{"formula": "orthorhombic SnLiBr3", "sg": "#36", "case": "2D slab, 2 layers", "xc": "MS2", "ionization potential [eV]": 6.48}
{"formula": "orthorhombic IrAsTe(010)", "sg": "#29", "case": "12.3 Å film", "xc": "HISS+SOC", "ionization potential [eV]": 5.53}
{"formula": "monoclinic Al2GaAsSb2(010)", "sg": "#8", "case": "8.5 Å film", "xc": "WC", "ionization potential [eV]": 4.93}
{"formula": "monoclinic GaAuS2(010)", "sg": "#9", "case": "16.8 Å film", "xc": "HISS", "ionization potential [eV]": 6.72}
{"formula": "trigonal PdIrBaO6(11-20)", "sg": "#149", "case": "5.2 Å film", "xc": "r2SCAN", "remark": "doubtful", "ionization potential [eV]": 5.93}
{"formula": "Li4CaSb2", "sg": "R-3m", "case": "(10-11) surface, 7.9 Å film", "xc": "PBEsol", "ionization potential [eV]": 2.46}
{"formula": "orthorhombic Mg2GeO4(001)", "sg": "#70", "case": "13.5 Å film", "xc": "rev-vdW-DF2", "ionization potential [eV]": 6.93}
{"formula": "monoclinic TaMgCaN3(100)", "sg": "#11", "case": "11.5 Å film", "xc": "HSE06", "ionization potential [eV]": 2.96}
{"formula": "tetragonal Tl2SeI4(101)", "sg": "#139", "case": "17.6 Å film", "xc": "LDA", "ionization potential [eV]": 5.42}
{"formula": "tetragonal GdCsTe4(100)", "sg": "#125", "case": "13.5 Å film", "xc": "PBEsol", "ionization potential [eV]": 4.36}
{"formula": "trigonal Bi2Sr3(11-20)", "sg": "#164", "case": "14.1 Å film", "xc": "HSE06", "ionization potential [eV]": 3.47}
{"formula": "orthorhombic CdCa2O3(001)", "sg": "#71", "case": "5.0 Å film", "xc": "r2SCAN", "ionization potential [eV]": 3.01}
{"formula": "orthorhombic KNOF2(100)", "sg": "#62", "case": "10.3 Å film", "xc": "r2SCAN", "ionization potential [eV]": 7.11}
{"formula": "trigonal Nb3TeCl7", "sg": "#164", "case": "2D slab, 1 layer", "xc": "r2SCAN+rVV10", "remark": "doubtful", "ionization potential [eV]": 5.69}
{"formula": "tetragonal ZnMgS2(110)", "sg": "#122", "case": "9.8 Å film", "xc": "r2SCAN+D4", "ionization potential [eV]": 6.47}
{"formula": "orthorhombic Mo2SSe3", "sg": "#26", "case": "2D slab, 2 layers", "xc": "HISS", "remark": "doubtful", "ionization potential [eV]": 6.19}